DFT results

According to GGA-PBE, BaSrTi2O6 [P4/mmm] (at 6 GPa) (remark: doubtful) has a hole mass (harmonic mean over directions) of 1.139 m_e.
At the HSE06@PBE level, BaAl2ZrO6 [#123] shows a calculated band gap of 3.6 eV.